Simulation summary

Q: What does r²SCAN give for a near-interface N dangling bond with mixed back bonds (two Si, one Ga) for Si3N4 on polar-oriented Al0.25Ga0.75N (1.4 Å into the amorphous Si3N4 from interface 1, the metal face, (0001), of Al0.25Ga0.75N against Si3N4) (remark: one site in one model; shallow levels aren't counted)?
A: The stable charge across the gap of Al0.25Ga0.75N is -1 e.

Task: estimate the PBEsol on rescaled r2SCAN geometries result for an unsupported (110) film with a thickness of 0.67 nm, made of Rh (space group Fm-3m) (5 atomic layers, with 9.8 H atoms/nm² adsorbed in an ordered layer on the top face) (remark: not checked against measurements).
Answer: adsorption energy per H atom (against ½ H2, negative if bound, without zero-point energy) -0.64 eV

Q: What does optB88-vdW//rev-vdW-DF2 give for SiICH3(ads) → CH3(ads) + SiI(ads) on Si-terminated t-WSi2(112) (remark: not checked against measurements)?
A: The reaction energy (each species adsorbed separately) is -0.17 eV.

Q: What does r2SCAN ΔSCF on r2SCAN+rVV10 geometries give for an N atom (bonded to 2 C, and to Al of the surface) of intact adsorbed imidazole on a-Al2O3 with OH coverage of 7.2 nm⁻² (coverage 0.90 per nm²) (remark: one small patch, and a learned potential made the glass; the surface is metastable, as it has a lower form)?
A: The core-level N 1s binding energy (from the vacuum level of the adsorbate-free surface, calibrated to one measured line) is 405.48 eV.

Task: estimate the HSE result for BaIrIn2 (space group Cmcm) (r2SCAN structure, axes a < c < b).
Answer: mean Fermi velocity 6.58 ×10⁵ m/s

Q: What does optB88-vdW//rev-vdW-DF2 give for the reaction ring-C6* → chain-C6* on Co/Si-terminated CoSi(100) (chain-C6: a chain of bare carbon atoms, ring-C6: a ring of bare carbon atoms) (remark: not checked against measurements; the surface itself rearranges)?
A: The reaction energy (each species adsorbed separately) is -1.19 eV.

Q: What does LC-ωPBE-D3(BJ)/SMD//B3LYP-D4 give for Si–Si oxidation by HO2⁻(aq) in silicon modeled as the Si(OH)F2-SiH3 cluster (3 further explicit waters, etchant at 1 mol/L, multistep oxidation) (remark: this method missed its lab check; the change with temperature is unreliable)?
A: The log10 of the Eyring rate per bond in s⁻¹ (80 °C, 1 mol/L of etchant) is 6.2.

Task: estimate the GGA-PBEsol result for Zn3Ni2Si (space group Fd-3m) (r2SCAN structure).
Answer: product ρλ of resistivity and mean free path (constant mean free path) 12.7 ×10⁻¹⁶ Ω m²

Task: estimate the r²SCAN result for a free-standing 0.55 nm thick (0001) film of Pd2Si (space group P-62m) (3 atomic layers, both faces Pd/Si-terminated and cut 1.75 Å above the next Pd/Si layer, 300 K, current along [1-100]) (remark: not checked against measurements).
Answer: ballistic conductance per width (Fermi level shifted by -0.2 eV) 2.67 G₀/nm, ballistic conductance per width (Fermi level shifted by -0.1 eV) 3.38 G₀/nm, ballistic conductance per width (Fermi level shifted by +0.1 eV) 6.41 G₀/nm and ballistic conductance per width (Fermi level shifted by +0.2 eV) 6.12 G₀/nm

Task: estimate the HSE result for a Si dangling bond (backed by three Si, a centre of the Pb family) with added F near the interface of SiO2 on Si0.75Ge0.25(110) strained to Si (1.0 Å into the Si0.75Ge0.25 from interface 1) (remark: one site in one model; the site was built around H, so may be tight; a lower structure may be missing; not checked against measurements).
Answer: binding energy (positive if bound) relative to interstitial F 9.5 Å into the Si0.75Ge0.25 (Fermi level at the VBM of Si0.75Ge0.25) 2.70 eV, binding energy (positive if bound) relative to interstitial F 9.5 Å into the Si0.75Ge0.25 (Fermi level at mid-gap of Si0.75Ge0.25) 3.15 eV and binding energy (positive if bound) relative to interstitial F 9.5 Å into the Si0.75Ge0.25 (Fermi level at the CBM of Si0.75Ge0.25) 2.64 eV

Q: What does GGA-PBEsol give for Pt_6 cluster on monolayer MoS2 (unreacted with the surface) (remark: the same calculation in r2SCAN+rVV10 missed its lab check)?
A: The energy of the heaped or upright form less the flat-lying form is -1.03 eV.

Q: What does rev-vdW-DF2 give for SiCl4 on Ni-terminated δ-Ni2Si(100), axes b < a < c (remark: this method missed its lab check on binding energies)?
A: The harmonic free energy of adsorption at 10 Pa (200 °C) is 0.28 eV, the harmonic free energy of adsorption at 10 Pa (300 °C) is 0.53 eV and the harmonic free energy of adsorption at 10 Pa (400 °C) is 0.76 eV.